Computed values

| formula | symmetry | case | functional | remark | surface energy σ [J/m2] |
|---|---|---|---|---|---|
| Lu5In3(0001) | No. 193 | - | PBE | - | 1.0 |
| KAu3Sn3(1 0 1) | No. 59 | - | r2SCAN | - | 0.5 |
| ThP2(2 1 0) | No. 62 | - | r²SCAN+rVV10 | - | 1.2 |
| Sr3NPo | Pm-3m | (211) surface | r²SCAN+rVV10 | - | 0.4 |
| ScCuGe(11-21) | No. 189 | - | r2SCAN | - | 1.5 |
| BiCuTeSe(10-11) | No. 186 | - | r²SCAN+rVV10 | may be polar | 0.5 |
| ThHfAs | I4/mmm | (107) surface | r2SCAN | - | 1.4 |
| cubic FeS2(2 0 1) | - | NSP calculation | r²SCAN+rVV10 | - | 1.9 |
| LaPdGe | Imm2 | (121) surface | r2SCAN | - | 0.9 |
| B2 LiMg(1 0 0) | No. 221 | - | r²SCAN+rVV10 | - | 0.8 |
| Ba2PtAg(0 0 1) | No. 38 | - | r2SCAN | - | 0.3 |
| CsHf3SnSb4(0001) | No. 191 | - | r²SCAN+rVV10 | - | 0.3 |
| ThPtSn(1 1 0) | No. 216 | - | r²SCAN+rVV10 | - | 1.6 |
| PdH | Fm-3m | (111) surface | r²SCAN+rVV10 | - | 0.9 |
| PbTi2SnO6(0 1 0) | No. 2 | - | r²SCAN+rVV10 | - | 0.5 |
| BaNi(11-20) | No. 194 | NSP calculation | PBE | - | 0.5 |